- Sb2AsP (Pm): r2SCAN+rVV10 states at Fermi level with spin-orbit coupling 0.09 per eV per atom
- FeCu2Al7 (P4/mnc): r2SCAN mean Bader basin volume (Fe) 34.7 Å³, mean Bader basin volume (Cu) 19.8 Å³, mean Bader basin volume (Al) 9.9 Å³